Task: estimate the SCAN result for ordered Sn₀.₂₅Ge₀.₆₂₅Si₀.₁₂₅ in R3m, rhombohedral (-3% (0001) biaxial strain).
Answer: theoretical E_gap 0.0 eV

Q: What does WC give for BaSrW2O8 in I-4 (+2.25% biaxial strain in the (001) plane)?
A: The theoretical E_gap is 4.5 eV.

Q: What does PBE give for Hf₂ZrGeO₈ in P-42m, tetragonal?
A: The theoretical E_gap is 3.9 eV.

Task: estimate the r2SCAN result for CuSn2SbBr8 in P4mm.
Answer: theoretical E_gap 0.6 eV

Q: What does vdW-DF-C09 give for ordered Ta₀.₅Nb₀.₅N in P-6m2, hexagonal (under an applied pressure of 12 GPa)?
A: The theoretical E_gap is 0.0 eV.

Q: What does PBE+D3(BJ) give for CuSnO₂ in P4mm, tetragonal (in the unit cell of CdSnO₂)?
A: The theoretical E_gap is 0.0 eV.

Task: estimate the PBE result for ordered Hf₀.₅Zr₀.₂₅Ti₀.₂₅O₂ in P-42m, tetragonal.
Answer: theoretical E_gap 3.4 eV

Task: estimate the PBEsol result for ordered In₀.₂₅Ga₀.₂₅Al₀.₅P in Pm, monoclinic.
Answer: theoretical E_gap 1.4 eV

Q: What does LAK give for TiWAgCu in P4mm?
A: The theoretical E_gap is 0.0 eV.

Q: What does PBE give for NbMoTe₄ in P-6m2, hexagonal (+2.4% (0001) biaxial strain)?
A: The theoretical E_gap is 0.0 eV.

Q: What does PBEsol give for CoNi₂Cu₂ in R-3m, rhombohedral (-1.5% (0001) biaxial strain)?
A: The theoretical E_gap is 0.0 eV.

Q: What does GW (G0W0 from PBEsol) give for Mg₂TiSiO₆ in R3, rhombohedral?
A: The theoretical E_gap is 6.0 eV.

In the lab, unstrained CdI2 (phase not stated) shows a band gap of 3.48 eV.
Q: What does HSE06@PBE give for 6H-CdI2 in P-3m1 (+3% biaxial strain in the (0001) plane, other dimensions held)?
A: The theoretical E_gap is 3.1 eV.

In the lab, unstrained Si3N4 (γ, spinel, Fd-3m) shows a band gap of 5.05 eV (direct).
Q: What does LDA give for gamma-Si₃N₄ in Fd-3m, cubic (+0.8% (001) biaxial strain)?
A: The theoretical E_gap is 3.1 eV.

Q: What does PBEsol give for ordered ZnSe₀.₈₇₅Te₀.₁₂₅ in R3m, rhombohedral (+1.5% uniaxial deformation along [0001])?
A: The theoretical E_gap is 0.3 eV.

Task: estimate the r2SCAN+D4 result for ordered AlTe₀.₂₅Se₀.₅S₀.₂₅ in R3m, rhombohedral.
Answer: theoretical E_gap 0.9 eV

Task: estimate the optB88-vdW result for HfSnVTe₆ in P3m1, trigonal.
Answer: theoretical E_gap 0.0 eV

Task: estimate the PBEsol result for MoCrSi₂ in P2₁, monoclinic ((100)-plane biaxial strain: +1.6%, cell clamped out of plane).
Answer: theoretical E_gap 0.0 eV

Experimentally, Si0.5Ge0.5 (alloy, amorphous) has an optical gap of 1.45 eV (film, hydrogenated a-Si,Ge:H, about 50 at.% Ge, glow discharge, Tauc plot).
Q: What does GW (G0W0 from LDA) give for wurtzite SiGe in P63mc (+2.4% biaxial strain in the (11-20) plane) (remark: doubtful: the step to a band edge, which was taken from another method's bands, may not hold here)?
A: The theoretical E_gap is 0.5 eV.

Task: estimate the LDA result for FeZnO2 in C2/m (remark: not the ground state).
Answer: theoretical E_gap 0.0 eV

As measured, unstrained TiSi (Pnma) has a band gap of 0 eV (metallic, no gap).
Task: estimate the PBEsol result for TiSi in Cmmm, orthorhombic (+2.25% (001) biaxial strain).
Answer: theoretical E_gap 0.0 eV

Q: What does PBEsol give for Zn2GaAl3O8 in Cm (+0.8% biaxial strain in the (100) plane)?
A: The theoretical E_gap is 2.3 eV.

Q: What does AM05 give for GaAl₂Sb₃ in Imm2, orthorhombic (+2.25% uniaxial deformation along [010])?
A: The theoretical E_gap is 0.7 eV.

Task: estimate the PBE+D3(BJ) result for ordered InP₀.₅Sb₀.₅ in R3m, rhombohedral.
Answer: theoretical E_gap 0.0 eV